Simulation summary

formula	case	functional	remark	energy change from the stoichiometric interface (relative to O2 at 0 K, uncorrected) [eV per O removed]
short-circuited Mo(110)/ZrO2(001)/Mo(110) capacitor with a polar Pca2_1 film	8 cation planes thick, bcc Mo strained to fit the film, abrupt single-domain model, polarization counted from cubic fluorite, with 1 O removed for each outermost cation at its top interface, polarized away from the top interface	RPBE on r2SCAN+rVV10 geometries	not checked against measurements; an energy is sensitive to the k-mesh; includes any change in the interface's reconstruction	3.70
short-circuited IrO2(100)/Pca2_1-Hf0.5Zr0.5O2(001)/IrO2(100) heterostructure with each electrode terminated by its O plane	8 cation planes thick, ordered alloy, rutile IrO2 strained to fit the film, abrupt single-domain model, polarization counted from cubic fluorite, with 1 O removed for each outermost cation at its top interface, polarized away from the top interface	PBEsol with a finer k-mesh on r2SCAN+rVV10 geometries	not checked against measurements; an electrode reconstructed; the reference film became distorted at an interface; includes any change in the interface's reconstruction	3.00